First-principles data

Calculations on one impact of a neutral 15 eV He atom on bare (100) face of W (incident along the normal, on a line that passes 1.65 Å from W at the top and 1.80 Å from W at the top, slab at 0 K) with r²SCAN molecular dynamics (remark: not checked against measurements; one trajectory, not a mean) yield a kinetic energy of the scattered He of 13.26 eV, an energy ratio E_1/E_0 of the scattered He projectile of 88.4 %, an exit angle of the scattered He from the surface normal of 15 degrees and a scattering angle θ of reflected helium (from the direction of incidence) of 165 degrees.
With rev-vdW-DF2//r²SCAN+rVV10, we obtain for the ligand transfer Cl* + Zn(C2H5)2 → C2H5* + ZnCl(C2H5), which hands C2H5 to a top Co atom (originally bonded to 5 Cl) on CoCl2(10-14) (1.49 nm² cell) (remark: r2SCAN+rVV10 missed its lab check on barriers; a lower path may exist; a spin crossing wasn't calculated) an intrinsic activation energy (relative to the adsorbed reactant) of 0.62 eV and an apparent activation barrier relative to the separated reactants of -0.08 eV.
With HSE06, we obtain for KZrS2 (R-3m) (r2SCAN structure) (remark: the lattice has imaginary phonons at 295 K in one or more functionals) a G/A (ballistic) across (0001) of 0.102 ×10¹⁵ S/m², a G/A (ballistic) across (10-10) of 0.465 ×10¹⁵ S/m², a G/A (ballistic) across (11-20) of 0.461 ×10¹⁵ S/m² and a G/A (ballistic) across (10-11) of 0.460 ×10¹⁵ S/m².
Calculations on wurtzite Al0.75Sc0.25N doped with 8.33% Gd on the cation sites (0 GPa, Al32Sc12Gd4N48 quasirandom supercell, single configuration, one polar domain) with LDA (remark: the same calculation in r2SCAN+rVV10 missed its lab check) yield a piezoelectric charge constant d33 of 22.8 pm/V, a piezoelectric charge constant d31 of -8.7 pm/V, a piezoelectric charge constant d15 of -3.7 pm/V and a substrate-clamped piezoelectric response d33,f along c of 12.04 pm/V.
Calculations on a surface Ru atom (bonded to 9 Ru, and to Cl of the adsorbate; level with the adsorbate-free surface's top heavy atom; one of 3 alike) beside intact adsorbed SiHCl3 on bare Ru(0001) (coverage 0.99 per nm²) with PBEsol ΔSCF on r²SCAN+rVV10 geometries (remark: its lab check passed, but had no case like this; at best metastable, as a reacted form is lower) yield a BE(Ru 3d5/2) relative to the Fermi edge with single-line experimental calibration of 279.71 eV and an E_B(Ru 3d5/2) − E_B(substrate Ru 3d5/2) of -0.29 eV.
Calculations on a 6-atom ruthenium cluster supported on monolayer HfS2 in the 1T phase (most stable structure located, not reacted with the substrate) with r²SCAN+rVV10 (remark: this method missed its lab check; a larger cell may hold a lower, longer shape; rests on an intact structure that is metastable against reacting with the surface; the flat form isn't level) yield a per-atom dissociation energy of the supported cluster into isolated adatoms of -0.01 eV, a detachment energy of one atom to an isolated adatom of -0.46 eV, an E_f/atom, referenced to the bulk metal of 2.14 eV, a cluster binding energy per atom with respect to atoms in vacuum (> 0 if bound) of 4.53 eV and a fragmentation energy into adsorbed clusters of 3 and 3 atoms of -0.86 eV.
Calculations on a Ga atom (bonded to 4 O; 3.91 Å from the defect) at an O vacancy holding one H (charge -1; as H on metal; the missing O was bonded to 1 In, 2 Ga and 1 Zn; nearest metals Ga at 2.0 Å, Zn at 2.0 Å, Ga at 2.2 Å, In at 2.4 Å and Zn at 3.3 Å) in non-crystalline InGaZnO4 with HSE06 on r²SCAN geometries (remark: such values missed their lab check; a learned potential made the glass; it may ionize in a larger cell; metals trap two of the electrons, and in HSE06 such forms are almost never as stable as charge +1) yield a C_Q(⁷¹Ga) of 19.8 MHz.
With r²SCAN+rVV10, we obtain for the reaction O-H* + HfCl4 → O-HfCl3* + HCl on methylated amorphous SiO2 as a model for SiOCH, with 2.8 Si–CH3 nm⁻² and 1.4 OH nm⁻² (supercell area of 1.45 nm²) (remark: one patch of a glass that a learned potential made; the slab may have a lower form) a length of the new Hf-O bond in the product of 1.90 Å.
With TASK on r²SCAN geometries, we obtain for InAs (F-43m) with Sn on 1.56% of the In sites (2.8×10²⁰ cm⁻³) (periodic array of neutral dopants, at the undoped r2SCAN+rVV10 lattice, no spin-orbit coupling) (remark: not checked against measurements) a rigid-band Fermi level above the CBM of the pristine host at the same electron density of 1.131 eV and a DOS at the Fermi level in the rigid-band approximation (undoped host, same electron density) of 1.2e+21 per eV per cm³.
With HSE06 on r²SCAN+rVV10 geometries, we obtain for the antipolar Pbca polymorph of HfO2 co-substituted with lanthanum (6.25% of metal sites) and gadolinium (6.25% of metal sites) and compensated by oxygen vacancies (3.12% of oxygen sites) (no applied stress, one SQS realization with cell contents Hf28La2Gd2O62) (remark: not checked against measurements; 4f levels left out) a computed energy gap (counting any defect levels) of 5.9 eV.
With r²SCAN-D4//ωB97X-D3(BJ), we obtain for the gas-phase dissociative electron attachment e⁻ + CuCp(CNMe) → Cu(CNMe)⁻ (as loosely held pieces) + Cp (CNMe: methyl isocyanide) (remark: not checked against measurements) a thermodynamic threshold (T = 0 K) of 3.20 eV.
Calculations on the surface reaction HCN(ad) → CH(ad) + N(ad) on the Si termination of tetragonal MoSi2(112) in the presence of preadsorbed Si (16.9 atoms per nm²) (A = 1.24 nm²) with RPBE//rev-vdW-DF2 (remark: the surface itself rearranges; the layer rearranges into a lower form than its reference; the layer has a lower arrangement that the search missed; the barrier may be too high, as the path starts above the reactants' lowest state; counts from the reactant's rearranged layer; the top may be too high, as its layer is in a higher form than the reactant's) yield an activation energy (E_a) relative to the adsorbed reactant state of 1.32 eV and a reverse reaction barrier with respect to separately adsorbed products of 1.48 eV.
With harmonic transition-state theory on r²SCAN+rVV10//rev-vdW-DF2, we obtain for the reaction Rh(CH3C(O)CHC(CH2)O)(acac)2* → Rh(acac)2* + CH3C(O)CHC(CH2)O* on Rh(111) precovered with 15.9 Si per nm² (1.57 nm² cell, acac: acetylacetonate) (remark: the same calculation in rev-vdW-DF2 missed its lab check on clean surfaces' barriers; the saddle has no imaginary mode on a rigid slab; the saddle is mainly another motion than the bond's breaking; the slab's lower magnetic state isn't used) a 200 °C forward rate constant, log10(k/s⁻¹) of 11.6, a 300 °C forward rate constant, log10(k/s⁻¹) of 11.8, a 400 °C forward rate constant, log10(k/s⁻¹) of 11.9 and a 300 °C reverse rate constant per site at unit coverages, log10(k/s⁻¹) of -10.7.
With r2SCAN, we obtain for substitutional Fe on the La site in A-La2O3 (ground-state configuration in each charge state) (remark: the supercell may bias an open shell's anisotropy; not checked against measurements) a lowest principal value of the force dipole tensor at defect charge q = 0 (positive when it dilates the crystal) of -7.9 eV, an intermediate eigenvalue of the elastic dipole tensor in charge state 0 (positive for lattice expansion) of -7.8 eV and a maximum eigenvalue of the elastic dipole tensor P_ij for q = 0 (positive = expansive) of 0.7 eV.
With PBE0-D3(BJ)//ωB97X-D3(BJ), we obtain for gaseous Pt(CO)3 (name: tricarbonylplatinum) an adiabatic ionization energy of 8.57 eV.
Calculations on the reaction Mo(HN(CH3)2)N* → MoN* + HN(CH3)2* on Mo/N-terminated β-Mo2N(001) with RPBE//rev-vdW-DF2 (remark: this method puts whole depositions too far uphill; the program warned about an electronic state) yield a reaction energy for separately adsorbed reactants and products of 0.54 eV.
Calculations on In/Ta-substituted SrTiO3 in the perovskite structure (1 Ti-site In and 1 Ti-site Ta per 8 f.u.) (lowest-energy configuration found, relaxed at zero stress, space group Cm, pseudocubic axes a ≤ b ≤ c, single domain, clamped, 0 K) with LDA (remark: the same calculation in r2SCAN+rVV10 missed its lab check; a very soft mode makes the permittivity uncertain along one axis; functionals give different space groups; the cell is polar, so this may be a frozen ferroelectric's response; omits the quantum motion that keeps real SrTiO3 non-polar) yield a mean static relative permittivity of 401, a static κ along the a axis of 77.4, a static permittivity ε_b of 560 and a static dielectric constant along c of 560.
Calculations on a surface O atom (bonded to H and 2 Zn; donating an H bond to F; 0.2 Å above the adsorbate-free surface's top heavy atom) beside reacted HF (split into F (on Zn) and H (on O)) on hydroxylated (0001) surface of wurtzite ZnO with 5.6 bridging OH groups per nm² (coverage = 0.92/nm2) with r²SCAN ΔSCF on r²SCAN+rVV10 geometries (remark: its lab check passed, but had no case like this; the slab has an unscreened polarization field; the slab's own field lowers the top's lines by roughly 0.2 eV against the substrate's; other products may be lower) yield an O 1s core-electron binding energy (CEBE) from the adsorbate-free substrate's vacuum level on a scale anchored to one measured line of 533.60 eV, an E_B(O 1s) − E_B(substrate O 1s) of 0.32 eV and an O 1s CLS in the initial-state approximation, relative to the substrate peak of -0.66 eV.
With r²SCAN on r²SCAN+rVV10 geometries, we obtain for a Cl atom (in C3H7Cl2Si; bonded to Si, and to Zr of the surface; Cl-Si 2.20 Å, Cl-surface Zr 2.74 Å) of reacted Si(nPr)Cl3 (split into C3H7Cl2Si (on O and Zr) and Cl (on Zr)) on monoclinic ZrO2(-111) hydroxylated to 4.5 bridged OH groups/nm² (coverage = 0.75/nm2) (remark: other products may be lower) a net Bader charge of the chlorine atom in the ground state of -0.74 e, a Bader charge of Cl with the core hole (hole charge included) of -0.01 e and a screening electrons gained by the adsorbate with the core hole (Bader count, which overstates charge transfer) of 0.18.
Calculations on a pair made of substitutional Hf on the Al site and interstitial H in corundum (Al2O3) (charge 0, C3 symmetry, atom: the defect's H, with 1 Hf, 1 Al and 3 O as neighbours) with r2SCAN yield a largest eigenvalue of the on-site force-constant matrix (all other atoms held fixed) of 20.2 eV/Å², a second-largest eigenvalue of the single-atom Hessian (all other atoms frozen) of 5.40 eV/Å², a self-force constant along the softest principal axis with the rest of the lattice frozen of 5.38 eV/Å² and a ΔZPE (H − D, harmonic approximation) of 85 meV.
Calculations on ordered Mg-for-Ga substitution (1 per 8 Ga sites) in gallium arsenide GaAs (F-43m) (electrically neutral F-43m cell of Ga7MgAs8, tensile test along [111], fully relaxed apart from the imposed strain) with r2SCAN yield a lateral strain ε_lat normal to the plane containing the load axis and [1-10] at 14.4% longitudinal tensile strain of -2.3 %, a lateral strain ε_lat normal to the plane containing the load axis and [1-10] at 15% longitudinal tensile strain of -2.3 %, a lateral strain ε_lat normal to the plane containing the load axis and [1-10] at 15.6% longitudinal tensile strain of -2.4 %, a lateral strain ε_lat normal to the plane containing the load axis and [1-10] at 16.2% longitudinal tensile strain of -2.4 % and a lateral strain ε_lat normal to the plane containing the load axis and [1-10] at 17.5% longitudinal tensile strain of -2.4 %.
With ωB97M-V//ωB97X-D3(BJ), we obtain for the gas-phase reaction between MoO2I2 and Si2H6 yielding the addition product MoO(SiH3O)(SiH3)I2 (remark: not checked against measurements) an activation enthalpy ΔH‡ at 298 K for the singlet pathway from isolated reactants of 124.0 kJ/mol.
Calculations on oxygen-vacancy–nitrogen complex near the amorphous SiO2/amorphous InGaZnO4 interface (model no. 2) (at a depth of 1.3 Å in amorphous InGaZnO4 from interface 2) with HISS (remark: one site in one model; a lower structure may be missing; includes a wider rearrangement of the stack; not checked against measurements) yield an energy of reaction for passivation, atoms referenced to N2 molecules, Fermi energy at midgap of a-InGaZnO4 (negative = exothermic) of 1.87 eV and an E_reaction (passivation by NH3, −3/2 H2) at E_F = E_midgap of a-InGaZnO4, negative for exothermic of 3.09 eV.
Calculations on the gas-phase dissociative electron attachment e⁻ + MgCl(SH) → MgCl + SH⁻ with PBE0-D3(BJ)//ωB97X-D3(BJ) (remark: not checked against measurements) yield a thermodynamic threshold (T = 0 K) of 1.23 eV.